| formula | symmetry | functional | number of 4s electrons per gallium atom in filled states | band center ε_4s − EF of occupied Ga states [eV] | number of 4p electrons per gallium atom in filled states | band center ε_4p − EF of occupied Ga states [eV] |
|---|---|---|---|---|---|---|
| Ga4IrNiSc2 | Amm2, No. 38 | r2SCAN | 1.1 | -6.91 | 2.4 | -3.33 |